Calculated properties

compound & space group & system & method & remark & result \\
\hline
Nb$_2$O$_6$Sn(001) & C2/c, #15 & d$_{slab}$ = 5.6 Å & GGA-PBEsol & doubtful: the cells may differ in a second way, such as a distortion that only some of them made, so their differences needn't come from the stated change & ionization energy 7.02 eV \\
Al$_3$V$_2$ & C2/m, #12 & - & HSE & - & electronic DOS in a window of about ±0.4 eV centered on the Fermi energy 0.263 states/eV per atom \\
AuCa$_2$Pd$_3$ & R$\bar{3}$m, #166 & - & HSEsol & - & electronic DOS in a window of about ±0.4 eV centered on the Fermi energy 0.313 states/eV per atom \\
Ga3B2P3Sb2 & R3m & (11-20) surface, 7.5 Å film & r²SCAN & - & average distance from each atom to its closest neighbor 2.196 Å; slab thickness d between the centres of the outermost atoms 7.419 Å; shortest interatomic distance 1.890 Å \\